First-principles data

Task: estimate the r2SCAN meta-GGA result for non-crystalline Ca3AlGa (remark: a learned potential made the glass).
Answer: density 2.40 g/cm³

Task: estimate the r²SCAN+rVV10 result for silicon potassium phosphorus sodium oxide glass (K/(Si+K+P+Na) = 0.3, P/(Si+K+P+Na) = 0.12, Na/(Si+K+P+Na) = 0.08) (remark: a learned potential made the glass).
Answer: density 2.34 g/cm³

Q: What does r²SCAN+rVV10 give for IGO glass (Ga:In = 95:5) (remark: a learned potential made the glass)?
A: The density is 5.361 g/cm³, the Young's modulus is 122.176 GPa, the mean coordination of the cations is 4.667, the mean bond length is 1.908 Å and the formation energy is -1.993 eV/atom.

Q: What does r²SCAN+rVV10 give for AlHfSiON glass (26.2 at.% Al, 10.4 at.% Hf, 5 at.% Si, 35 at.% O and 23.4 at.% N) (remark: a learned potential made the glass)?
A: The density is 5.130 g/cm³, the Young's modulus is 169.650 GPa, the mean coordination of the cations is 4.659, the mean bond length is 1.916 Å and the formation energy is -2.490 eV/atom.